Task: estimate the r2SCAN result for ThSe (Fm-3m).
Answer: E_f -1.72 eV atom⁻¹

Q: What does HSE06 give for Ca1 Sn1 Sr1 (Pnma, #62)?
A: The calculated min. direct gap is 0.64 eV.

Task: estimate the r2SCAN+rVV10 result for O6 P2 Pd1 (Pmna, #53).
Answer: E_f -1.90 eV atom⁻¹

Task: estimate the r2SCAN result for Sc2SiS (Cmcm).
Answer: ρ 3.48 g/cc, energy relative to the most stable decomposition products 0 meV atom⁻¹, cohesive energy (E_coh) 5.42 eV atom⁻¹ and density of states at the Fermi level 0.44 per eV per atom

Task: estimate the r2SCAN result for PKU-5 (Al4B6O15).
Answer: maximum over directions of the r2SCAN lattice thermal conductivity (LTC) at room temperature 24.16 W/m-K

Task: estimate the r2SCAN result for the (100) Mg2 Sc1 Zn1 surface (I4/mmm, #139).
Answer: surface energy σ 1.15 J/m2

Q: What does r2SCAN+rVV10 give for PrBi3Se6 (P21/m)?
A: The modulus of rigidity (G) is 17 GPa and the Young's modulus (Y) is 45 GPa.

Task: estimate the PBEsol result for Ag1 Al1 Hg2 Te4 (I-42m, #121) (temperature: 300).
Answer: lattice thermal conductivity along the most conductive direction at room temperature from the Boltzmann transport equation with PBEsol 1.17 W/m-K, orientation-averaged κ_ph at room temperature with all elements monoisotopic, from PBEsol Boltzmann transport 1.09 W/m-K, four-phonon scattering fraction for heat-carrying phonons at room temperature (BTE, PBEsol) 34.0 %, mean free path at which the normalised cumulative κ_ph reaches 0.5 at room temperature in PBEsol BTE calculations 73.4 nm, a-axis lattice thermal conductivity at room temperature (BTE, PBEsol) 1.17 W/m-K and b-axis lattice thermal conductivity κ_lat at room temperature (PBEsol, phonon BTE) 1.17 W/m-K

Q: What does r2SCAN give for Na2 O7 Se2 (P-1, #2)?
A: The κ_ph,a (300 K, r2SCAN BTE) is 0.81 W/m-K, the κ_lat,b (300 K, BTE, r2SCAN) is 1.09 W/m-K, the κ_L,c(300 K) from DFT (r2SCAN) + phonon BTE is 1.00 W/m-K, the phonon MFP at 50% of cumulative κ_L at room temperature from the Boltzmann transport equation with r2SCAN is 7.3 nm, the κ_L (avg., isotopically pure, 300 K, r2SCAN-BTE) is 0.99 W/m-K and the 4-phonon to total scattering rate ratio for heat-carrying modes (phonon BTE, r2SCAN, 300 K) is 25.7 %.

Q: What does r2SCAN give for O6 Ru1 Sr2 Ta1 (P4/mmm, #123)?
A: The cell volume per atom is 12.7 Å3/atom.

Q: What does r2SCAN give for the (0001) Fe4 Zn1 surface (R-3m, #166)?
A: The surface energy σ is 2.22 J/m2.

Task: estimate the HSE06 result for stibioclaudetite (SbAsO₃).
Answer: calculated band gap 4.50 eV

Q: What does Boltzmann equation in r2SCAN give for BaNb4O10 (P1) (remark: without scattering by electrons)?
A: The κ_ph anisotropy ratio (max/min, 300 K, r2SCAN-BTE) is 2.21, the minimum over directions of the lattice thermal conductivity κ_l at room temperature from r2SCAN Boltzmann transport is 3.33 W/m-K and the κ_l,avg (300 K, phonon BTE, r2SCAN) is 5.03 W/m-K.

Q: What does r2SCAN, for the best-conducting or the mean polarisation give for BaPd2Sn (Pnma) (remark: above a zero of ε1 at 1.11 eV that is too damped to count)?
A: The lowest plasmon energy (best-conducting or mean polarization) is 10.57 eV.

Task: estimate the HSE06 result for As1 La3 O7 (Cmcm, #63).
Answer: cell volume per atom 14.4 Å3/atom

Task: estimate the LDA result for Bi2 Sn1 Sr2 (Cmc2₁, #36).
Answer: modulus of rigidity (G) 14 GPa and Young's modulus (Y) 36 GPa